Simulation summary

We ran Boltzmann equation in the hybrid HSE06+D3 on HfGeTe4 [Cmc21] (temperature: 300) (remark: relaxed again to a volume 8% smaller than its try's) and found that its mean lattice thermal conductivity at 300 K by the Boltzmann equation in HSE06 is 3.77 W/(m K), its lattice thermal conductivity in its worst direction at 300 K by the Boltzmann equation in HSE06 is 1.69 W/(m K), its ratio of the best direction's lattice thermal conductivity to the worst's at 300 K by the Boltzmann equation in HSE06 is 3.88, its mean width of the phonons, as a share of their frequency, at 300 K by the Boltzmann equation in HSE06 is 0.80 % and its share of the lattice thermal conductivity that is tunnelling between modes at 300 K by the Boltzmann equation in HSE06 is 1.00 %.
We ran Boltzmann equation in the hybrid HSE06 on FeAs4 [C2221] (temperature: 300) and found that its mean lattice thermal conductivity at 300 K by the Boltzmann equation in HSE06 is 14.77 W/(m K), its lattice thermal conductivity in its worst direction at 300 K by the Boltzmann equation in HSE06 is 13.19 W/(m K), its ratio of the best direction's lattice thermal conductivity to the worst's at 300 K by the Boltzmann equation in HSE06 is 1.29, its mean width of the phonons, as a share of their frequency, at 300 K by the Boltzmann equation in HSE06 is 0.35 % and its share of the lattice thermal conductivity that is tunnelling between modes at 300 K by the Boltzmann equation in HSE06 is 0.46 %.
When SrCu3O4 [Pm-3n] (temperature: 300) is calculated with Boltzmann equation in the hybrid HSE06 (remark: without scattering by spins), the mean lattice thermal conductivity at 300 K by the Boltzmann equation in HSE06 is 11.90 W/(m K), the lattice thermal conductivity in its worst direction at 300 K by the Boltzmann equation in HSE06 is 11.90 W/(m K) and the ratio of the best direction's lattice thermal conductivity to the worst's at 300 K by the Boltzmann equation in HSE06 is 1.00.
When ordered Cd0.8Zn0.2Te [I-4] (temperature: 300) is calculated with Boltzmann equation in the hybrid HSE06, the mean lattice thermal conductivity at 300 K by the Boltzmann equation in HSE06 is 5.19 W/(m K), the lattice thermal conductivity in its worst direction at 300 K by the Boltzmann equation in HSE06 is 4.94 W/(m K), the ratio of the best direction's lattice thermal conductivity to the worst's at 300 K by the Boltzmann equation in HSE06 is 1.08, the mean width of the phonons, as a share of their frequency, in HSE06 at 300 K is 1.7 % and the share of the lattice thermal conductivity that is tunnelling between modes at 300 K by the Boltzmann equation in HSE06 is 2.13 %.